Sr2Pd5As4 (Fmmm) by r2SCAN → average atomic basin volume of strontium from Bader analysis 20.0 Å³, average atomic basin volume of palladium from Bader analysis 20.5 Å³, average atomic basin volume of arsenic from Bader analysis 21.0 Å³
KAuSn3 (I4mm) by r2SCAN → average atomic basin volume of potassium from Bader analysis 21.2 Å³, average atomic basin volume of gold from Bader analysis 30.6 Å³, average atomic basin volume of tin from Bader analysis 30.0 Å³
Ag4Au3In (C2/m) by r2SCAN → average atomic basin volume of silver from Bader analysis 17.0 Å³, average atomic basin volume of gold from Bader analysis 19.5 Å³, average atomic basin volume of indium from Bader analysis 17.2 Å³
ScGeF7 (P2_1/m) by r2SCAN → average atomic basin volume of scandium from Bader analysis 8.2 Å³, average atomic basin volume of germanium from Bader analysis 5.4 Å³, average atomic basin volume of fluorine from Bader analysis 13.4 Å³
Tl3In3CrBr8 (C2/m) by r2SCAN+U+rVV10 → average atomic basin volume of thallium from Bader analysis 32.9 Å³, average atomic basin volume of indium from Bader analysis 31.8 Å³, average atomic basin volume of chromium from Bader analysis 13.2 Å³, average atomic basin volume of bromine from Bader analysis 37.5 Å³
Li2CrUSe4 (P2/m) by r2SCAN → average atomic basin volume of lithium from Bader analysis 4.0 Å³, average atomic basin volume of chromium from Bader analysis 12.3 Å³, average atomic basin volume of uranium from Bader analysis 20.5 Å³, average atomic basin volume of selenium from Bader analysis 32.9 Å³
Sc2Zn7 (Cmcm) by r2SCAN → average atomic basin volume of scandium from Bader analysis 12.0 Å³, average atomic basin volume of zinc from Bader analysis 16.7 Å³
Y6BiSe4 (Cmcm) by r2SCAN+rVV10 → average atomic basin volume of yttrium from Bader analysis 18.5 Å³, average atomic basin volume of bismuth from Bader analysis 44.9 Å³, average atomic basin volume of selenium from Bader analysis 31.2 Å³
LiSrCoF6 (P2_1/c) by r2SCAN+U → average atomic basin volume of lithium from Bader analysis 2.9 Å³, average atomic basin volume of strontium from Bader analysis 16.7 Å³, average atomic basin volume of cobalt from Bader analysis 7.2 Å³, average atomic basin volume of fluorine from Bader analysis 14.9 Å³
CeRuPO (P4/nmm) by r2SCAN → average atomic basin volume of cerium from Bader analysis 17.7 Å³, average atomic basin volume of ruthenium from Bader analysis 16.4 Å³, average atomic basin volume of phosphorus from Bader analysis 18.4 Å³, average atomic basin volume of oxygen from Bader analysis 12.4 Å³
HfRh2Al5 (I4/mmm) by r2SCAN → average atomic basin volume of hafnium from Bader analysis 17.2 Å³, average atomic basin volume of rhodium from Bader analysis 24.1 Å³, average atomic basin volume of aluminum from Bader analysis 11.4 Å³
Sc2Zr4Ga3C3 (C2/c) by r2SCAN → average atomic basin volume of scandium from Bader analysis 11.7 Å³, average atomic basin volume of zirconium from Bader analysis 13.9 Å³, average atomic basin volume of gallium from Bader analysis 26.6 Å³, average atomic basin volume of carbon from Bader analysis 15.6 Å³
KPN2 (I-42d) by r2SCAN → average atomic basin volume of potassium from Bader analysis 16.2 Å³, average atomic basin volume of phosphorus from Bader analysis 3.3 Å³, average atomic basin volume of nitrogen from Bader analysis 15.0 Å³
MnCoP6 (C2/m) by r2SCAN → average atomic basin volume of manganese from Bader analysis 10.2 Å³, average atomic basin volume of cobalt from Bader analysis 10.4 Å³, average atomic basin volume of phosphorus from Bader analysis 16.5 Å³
C28H24Cl2CuN16O8 (P-1) by r2SCAN+rVV10 → average atomic basin volume of copper from Bader analysis 9.9 Å³, average atomic basin volume of carbon from Bader analysis 9.7 Å³, average atomic basin volume of oxygen from Bader analysis 16.8 Å³, average atomic basin volume of nitrogen from Bader analysis 13.2 Å³, average atomic basin volume of hydrogen from Bader analysis 5.7 Å³, average atomic basin volume of chlorine from Bader analysis 5.4 Å³
Ra2Si5N8 (Pmn2_1) by r2SCAN → average atomic basin volume of radium from Bader analysis 24.8 Å³, average atomic basin volume of silicon from Bader analysis 3.3 Å³, average atomic basin volume of nitrogen from Bader analysis 15.9 Å³
Y2C electride (R-3m) by r2SCAN+rVV10 → average atomic basin volume of yttrium from Bader analysis 21.8 Å³, average atomic basin volume of carbon from Bader analysis 21.4 Å³
YMgAg (P-62m) by r2SCAN → average atomic basin volume of yttrium from Bader analysis 18.6 Å³, average atomic basin volume of magnesium from Bader analysis 9.7 Å³, average atomic basin volume of silver from Bader analysis 42.1 Å³
Fe4Sb3 (C2/m) by r2SCAN → average atomic basin volume of iron from Bader analysis 12.7 Å³, average atomic basin volume of antimony from Bader analysis 24.6 Å³
CaNiAuSi2 (I-4m2) by r2SCAN → average atomic basin volume of calcium from Bader analysis 13.0 Å³, average atomic basin volume of nickel from Bader analysis 14.9 Å³, average atomic basin volume of gold from Bader analysis 23.4 Å³, average atomic basin volume of silicon from Bader analysis 16.8 Å³
Ti6Zn7 (R-3m) by r2SCAN → average atomic basin volume of titanium from Bader analysis 13.7 Å³, average atomic basin volume of zinc from Bader analysis 16.4 Å³
Zr2Zn (Cmcm) by r2SCAN → average atomic basin volume of zirconium from Bader analysis 19.2 Å³, average atomic basin volume of zinc from Bader analysis 21.6 Å³
VPdPt2 (P4/mmm) by r2SCAN → average atomic basin volume of vanadium from Bader analysis 9.5 Å³, average atomic basin volume of palladium from Bader analysis 14.7 Å³, average atomic basin volume of platinum from Bader analysis 17.3 Å³
CaPt3B (P-6m2) by r2SCAN → average atomic basin volume of calcium from Bader analysis 11.9 Å³, average atomic basin volume of platinum from Bader analysis 19.8 Å³, average atomic basin volume of boron from Bader analysis 6.2 Å³
Y5MgAl4 (P4/mmm) by r2SCAN → average atomic basin volume of yttrium from Bader analysis 18.7 Å³, average atomic basin volume of magnesium from Bader analysis 25.3 Å³, average atomic basin volume of aluminum from Bader analysis 30.7 Å³
Zr2TaC3 (Pnma) by r2SCAN → average atomic basin volume of zirconium from Bader analysis 11.1 Å³, average atomic basin volume of tantalum from Bader analysis 11.6 Å³, average atomic basin volume of carbon from Bader analysis 13.4 Å³
Ba4AgAl (P4/mmm) by r2SCAN+rVV10 → average atomic basin volume of barium from Bader analysis 42.3 Å³, average atomic basin volume of silver from Bader analysis 45.4 Å³, average atomic basin volume of aluminum from Bader analysis 48.4 Å³
ScZrFeSi2 (C2/m) by r2SCAN → average atomic basin volume of scandium from Bader analysis 11.8 Å³, average atomic basin volume of zirconium from Bader analysis 14.7 Å³, average atomic basin volume of iron from Bader analysis 14.5 Å³, average atomic basin volume of silicon from Bader analysis 20.6 Å³
Na4Ni5(PO4)2(P2O7)2 (P2_1/c) by r2SCAN+U → average atomic basin volume of sodium from Bader analysis 8.7 Å³, average atomic basin volume of nickel from Bader analysis 9.1 Å³, average atomic basin volume of phosphorus from Bader analysis 2.8 Å³, average atomic basin volume of oxygen from Bader analysis 14.7 Å³
Ag4InGa2 (P1) by r2SCAN → average atomic basin volume of silver from Bader analysis 18.7 Å³, average atomic basin volume of indium from Bader analysis 19.6 Å³, average atomic basin volume of gallium from Bader analysis 16.6 Å³
La3Rh3Ga8 (C2/m) by r2SCAN → average atomic basin volume of lanthanum from Bader analysis 21.2 Å³, average atomic basin volume of rhodium from Bader analysis 21.4 Å³, average atomic basin volume of gallium from Bader analysis 17.7 Å³
Cs2AgNbSe4 (Fddd) by r2SCAN+rVV10 → average atomic basin volume of cesium from Bader analysis 39.2 Å³, average atomic basin volume of silver from Bader analysis 23.0 Å³, average atomic basin volume of niobium from Bader analysis 15.3 Å³, average atomic basin volume of selenium from Bader analysis 39.7 Å³